Simulation summary

When the tungsten vanadium tin sulfide W2VSnS8 (Imm2) is calculated with r2SCAN+rVV10, the density of states within about 0.4 eV of the Fermi energy is 0.211 states/eV per atom, the spin polarization near the Fermi level is 34.11 % and the highest spin moment of any atom is 1.248 Bohr magnetons. When the (11-20) surface of strontium lanthanum platinum arsenide SrLaPt2As2 (P-3m1) (8.6 Å thick) is calculated with r2SCAN+SOC, the density of states within about 0.2 eV of the Fermi energy is 0.765 states/eV per atom. When the (11-20) surface of Mg-Rh-Pd-Au compound Mg4RhPd2Au (R-3m) (11.1 Å thick) is calculated with r²SCAN, the work function φ is 4.18 eV. When Sb at the Se position (Sb_Se) (next to 3 Ta) in a sheet of tantalum molybdenum selenide TaMoSe4 (substitution level 1/24) is calculated with HSE (remark: doubtful: it includes the strain energy of another functional's geometry), the energy of substitution is 2.51 eV. We ran GGA-PBEsol on the (110) surface of Nb-Ir-Pd compound Nb5Ir4Pd (P4/mmm) (4.0 Å thick) and found that its work function φ is 4.27 eV. We ran r²SCAN on Hf at the Ta position (Hf_Ta) (next to 12 Co, 3 Ta and 1 Ti) in Ti-Ta-Nb-Co compound TiTa2NbCo8 (Cm) (substitution level 1/6) and found that its density of states within about 0.4 eV of the Fermi energy is 1.074 states/eV per atom, its spin polarization near the Fermi level is 1.57 % and its highest spin moment of any atom is 1.544 Bohr magnetons. We ran DFT-LDA on a 2D sheet of lithium ruthenium bromide Li2RuBr6 (P-31m) (N = 2 layers) and found that its density of states within about 0.2 eV of the Fermi energy is 0.613 states/eV per atom, its spin polarization near the Fermi level is -94.05 % and its highest spin moment of any atom is 1.325 Bohr magnetons. When CdHg3BeSTe4 (Pm) is calculated with r²SCAN, the D_calc is 6.813 g/cm3, the average nearest-neighbor distance is 2.633 angstrom, the b lattice parameter is 4.434 angstrom, the mean bond length at the Cd site for 4-fold coordination is 2.758 angstrom and the mean bond length at the Hg site for 4-fold coordination is 2.757 angstrom. We ran GGA-PBEsol on the La-Pd compound LaPd (P2_1/m) and found that its density of states within about 0.4 eV of the Fermi energy is 0.767 states/eV per atom, its Voigt–Reuss–Hill shear modulus is 20.58 GPa, its aggregate Young's modulus Y (VRH) is 56.57 GPa, its Poisson's ratio from the Hill-averaged bulk and shear moduli is 0.374, its vL (polycrystal) is 3.513 km/s and its transverse wave speed cT in a polycrystalline solid is 1.575 km/s. We ran r2SCAN-L on the Ba-Pd-Ag compound Ba3Pd7Ag2 (C2/m) and found that its density of states within about 0.4 eV of the Fermi energy is 0.290 states/eV per atom. We ran r²SCAN on Y at the La position (Y_La) (8-fold site) in X1-lanthanum oxyorthosilicate (substitution level 1/8) and found that its calculated width of the largest electronic gap close to EF is 5.083 eV and its calculated energy gap between occupied and unoccupied states is 5.083 eV. Experimentally, La2SiO5 (P21/c) has an optical gap of 4.94 eV (undoped, indirect Tauc plot, diffuse reflectance). We ran HSE12s on a neutral Au vacancy (V_Au) in La-Pd-Au compound La5Pd2Au (I4/mcm) (cell size N_atoms = 32) and found that its density of states within about 0.4 eV of the Fermi energy is 0.953 states/eV per atom.